When pyrite-type MgSe2 is calculated with DFT-HSE06, the theoretical bandgap is 2.64 eV.

We ran DFT-r2SCAN on the (111) surface of MnFe2Co3 (P4/mmm) and found that its surface energy is 2.89 J m-2.